crystal & space group & system & expt. & theory & remark & electron affinity [eV] \\
\hline
F2 O6 P2 Zr1 & P-3m1 & ultrathin sheet, 2 layers thick & - & r2SCAN+D3(BJ) & - & 3.5 \\
Ba2Y2O5 & C2/m & (010) surface, 4.3 Å film & - & LDA & - & 0.5 \\
Ag2 Ca3 F8 & P2/m & (100) facet, 13.3 Å slab & - & r2SCAN & - & 3.4 \\
Cl4 Fe1 Li1 & I-4 & (100) facet, 11.1 Å slab & - & LDA & - & 6.6 \\
TiS3 (titanium trisulphide) & - & Ti_S (q = 0) (3-fold site) in a sheet, 32-atom supercell & - & r2SCAN & doubtful & 4.9 \\
BiVO4 (bismuth vanadium tetraoxide) & Pbcn & (010) facet, 5.9 Å slab & - & HISS & - & 4.2 \\
TaNbP2 & Pc & (010) surface, 9.4 Å film & - & r2SCAN & - & 4.0 \\
As1 Ga2 In3 Sb4 & Imm2 & (100) facet, 8.9 Å slab & - & LDA & - & 4.3 \\
La1 O1 P1 Zn1 & P4/nmm & (100) facet, 10.0 Å slab & - & r2SCAN & - & 2.7 \\
Be1 Br3 Tl1 & C2/m & (001) facet, 10.8 Å slab & - & HSE06 & - & 2.6 \\
HgZnS2 & Pna21 & (010) surface, 7.9 Å film & - & HSE06 & - & 4.0 \\
TeO3 (tellurium(VI) oxide) & C2/m & ultrathin sheet, 3 layers thick & - & TASK & - & 5.9 \\
orthorhombic perovskite scandium chromite & - & (001) facet, 7.5 Å slab & - & HSE06 & not the ground state & 3.0 \\
As1 P1 Sr2 Zn1 & Cmc21 & (100) facet, 4.2 Å slab & - & PBEsol & - & 2.5 \\
Cl6 Li1 Ti1 Tl2 & - & (10-10)-cut slab, slab thickness of about 12 Å, indexed in the ordered cell, Cl atoms nearest the surface replaced with F & - & PBEsol & - & 3.7 \\
Cd1 Li2 S4 Si1 & I-4 & (100) facet, 5.6 Å slab & - & PBEsol & - & 3.0 \\
Ag1 Cs3 F4 & Immm & (100) facet, 6.0 Å slab & - & r2SCAN & - & 1.5 \\
delta-gallium monoselenide & - & ultrathin sheet, 2 layers thick & GaSe (phase not stated): electron affinity = 3.35 eV & rev-vdW-DF2 & - & 4.3 \\
Cd1 S2 Te3 Zn4 & R3m & (11-20) facet, 6.2 Å slab & - & PBEsol & - & 3.7 \\
Cu2 Mg1 Se3 Si1 Te1 & Cm & (010) facet, 4.1 Å slab & - & optPBE-vdW & - & 4.0 \\
β-silyl rubidium & - & (110) facet, 14.0 Å slab & - & r2SCAN+D3(BJ) & - & 1.7 \\
Se1 Te1 Zr1 & - & ultrathin sheet & - & HSE06 & - & 4.9 \\
As1 Bi1 La2 & R-3m & (11-20) facet, 8.9 Å slab & - & r2SCAN & - & 3.3 \\
ordered PtS0.75Se1.25 & Pm & ultrathin sheet, 2 layers thick & - & LDA & doubtful & 4.8 \\